* zinc cyanamide (I-4m2, No. 119): DFT-HSE06 computed minimum direct band gap 4.96 eV
* cinnabar-type mercury selenide (P3221, No. 154): DFT-HSE06 computed minimum direct band gap 1.33 eV; vs measured: HgSe (F-43m): band gap 0.0 eV (zero-gap material)
* ordered K0.5Li0.5F (Pbca, No. 61): DFT-HSE06 computed minimum direct band gap 8.87 eV
* CdKAs (P4/nmm, No. 129): DFT-HSE06 computed minimum direct band gap 0.83 eV
* GaSiP (Imm2): DFT-HSE06 computed minimum direct band gap 2.19 eV, density 3.51 g cm⁻³, decomposition energy (negative if stable) 47 meV per atom
* TaBiRa2O6 (I4/m, No. 87): DFT-HSE06 computed minimum direct band gap 3.81 eV
* PdAsP (P-1, No. 2): DFT-HSE06 computed minimum direct band gap 1.01 eV
* AcInSe2 (R-3m): DFT-HSE06 computed minimum direct band gap 1.89 eV
* NaSbP2S6 (P21): DFT-HSE06 computed minimum direct band gap 3.03 eV, computed band-gap energy (incl. SOC) 2.85 eV
* GaLaGeI (P-3m1, No. 164): DFT-HSE06 computed minimum direct band gap 0.98 eV
* ilmenite-type lithium metaarsenate: DFT-HSE06 computed minimum direct band gap 6.23 eV, density 4.53 g cm⁻³, decomposition energy (negative if stable) -23 meV per atom; vs measured: LiAsO3 (C2/c): density 3.66 g/cm³ (single crystal, pycnometry)
* AlS (R3m): DFT-HSE06 computed minimum direct band gap 3.30 eV
* InZn2N2F (I-4m2, No. 119): DFT-HSE06 computed minimum direct band gap 1.63 eV
* CuIn2Te3Br (P1): DFT-HSE06 computed minimum direct band gap 1.57 eV
* ZrCu2Br3Cl3 (R3, No. 146): DFT-HSE06 computed minimum direct band gap 2.94 eV
* SrSeO3 (P21/m): DFT-HSE06 computed minimum direct band gap 5.11 eV